| Compound | Space group | Functional | Mean distance between the zinc site and the 4 closest atoms [Å] |
|---|---|---|---|
| Zn6S5Te | C2 | r2SCAN meta-GGA | 2.389 |
| BaSr2Zn3O6 | C2 | HSE06 hybrid DFT | 1.974 |
| ordered ZnSe$_{0.125}$S$_{0.375}$Te$_{0.5}$ | C2, no. 5 | r2SCAN meta-GGA | 2.509 |
| Cd$_3$Zn$_3$S$_2$Te$_4$ | Pm, no. 6 | r2SCAN meta-GGA | 2.568 |
| ZnC$_2$N$_2$S$_2$ | C2/c, no. 15 | r2SCAN meta-GGA | 2.253 |
| Ag$_2$ZnSiSSe$_3$ | Cm, no. 8 | DFT (PBEsol) | 2.447 |
| Mg$_2$Zn$_5$S$_5$Se$_2$ | Cm, no. 8 | r2SCAN meta-GGA | 2.383 |